DFT results

Within r²SCAN, cubic Pd3 Th1 [Pm-3m, #221] is found to have a volumetric mass density of 12.38 g/cm^3, an energy relative to competing phases of 42 meV/atom, an E_coh per atom of 5.47 eV atom⁻¹ and a DOS at the Fermi level of 0.38 per eV per atom.
trigonal K2 Mg2 O7 Si2 [P-31m, #162] was studied in r2SCAN+rVV10, where its ΔH_f equals -2.88 eV atom⁻¹.